DFT results

| Compound | System | Method | Remark | Bader charge on the reacting Br atom in the transition state [e] | Bader charge on the reacting H atom in the transition state [e] |
|---|---|---|---|---|---|
| pristine Pt(111) surface | reaction Br* + H* → HBr (ligand's removal by adsorbed hydrogen; following HBr → Br* + H*), slab model with a 1.07 nm² lateral cell | r2SCAN+rVV10 | its electronic state is in doubt; the saddle covers only part of the step; the saddle may be that of another motion | -0.16 | 0.02 |